Calculated properties

r²SCAN+D4 run on Pt3Se4 in R-3m, (0001) surface finished: surface formation energy = 0.27 J/m²
r2SCAN run on alpha-scandium oxide hydroxide finished: r2SCAN Boltzmann-transport lattice thermal conductivity κ_l along the best-conducting direction at 300 K = 26.34 W/m·K
strained cells' stresses (r²SCAN+rVV10) run on BiRhTe in P213 finished: input longitudinal modulus for the AMSET calculation = 190 GPa
r2SCAN run on Nb6Zn7 in R-3m finished: bulk modulus B_0 = 162 GPa
r²SCANh run on monoclinic ordered In0.25Ga0.75N in Cm, No. 8 finished: static k value = 10.4
r²SCAN+rVV10 run on rhombohedral Fe12As5 in R32, No. 155, (01-12) surface plane finished: workfunction = 4.23 eV
Boltzmann equation in the hybrid HSE06 run on ilmenite-type zinc tin trioxide in R-3, No. 148 finished: off-diagonal share of the lattice thermal conductivity at 300 K in an HSE06 BTE calculation = 5.88 %, max/min LTC anisotropy at 300 K (DFT-HSE06 + BTE) = 1.45, lowest principal lattice thermal conductivity (LTC) at 300 K from an HSE06 phonon BTE calculation = 4.75 W/m·K, mean fractional phonon linewidth ⟨Γ/ω⟩ at T = 300 K from HSE06 = 2.4 %, directionally averaged HSE06 κ_L at 300 K = 6.17 W/m·K
Boltzmann equation in the hybrid HSE06 run on PbSb2O6-type calcium metaantimonate in P-31m, No. 162, temperature: 300 finished: HSE06-BTE ⟨κ_l⟩ at 300 K = 13.10 W/m·K, lowest principal lattice thermal conductivity (LTC) at 300 K from an HSE06 phonon BTE calculation = 5.53 W/m·K, max/min LTC anisotropy at 300 K (DFT-HSE06 + BTE) = 3.06, mode-averaged relative phonon linewidth ⟨Γ/ω⟩ (HSE06 + BTE, 300 K) = 0.84 %, off-diagonal share of the lattice thermal conductivity at 300 K in an HSE06 BTE calculation = 1.58 %